## 1T-hafnium diselenide [No. 164], +1.5% biaxial strain in the (0001) plane, other dimensions held
rev-vdW-DF2 results
calculated band gap: 0.53 eV
experiment: unstrained HfSe2 (CdI2 type, P-3m1): band gap 1.13 eV (indirect, optical absorption)

## half-Heusler HfIrAs [No. 216]
PBEsol results
calculated band gap: 0.00 eV